Cu9Ge [P21/m] by r2SCAN -> net moment 0.00 μB/atom
CrVTi5Sb [Pmm2] by r2SCAN -> net moment 0.00 μB/atom
Nb5CrC5 [Cm] by r2SCAN -> net moment 0.00 μB/atom
NiGe2O5 [Pmn21] by r²SCAN+U -> net moment 0.00 μB/atom
IrMg3O5 [P-421m] by r2SCAN (remark: the magnetic order is undecided) -> net moment 0.00 μB/atom
CuLa4P4O [P2/m] by r²SCAN+rVV10 -> net moment 0.00 μB/atom
InCoV4CaSi [C2/m] by r2SCAN -> net moment 0.00 μB/atom
WMnCo2 [F-43m] by r2SCAN -> net moment 1.55 μB/atom